{"compound": "InGeSbS", "space_group": "P3m1", "system": "on the lattice of InGeAsS", "method": "HSE06+D3(BJ)", "calculated smallest direct gap [eV]": 1.084}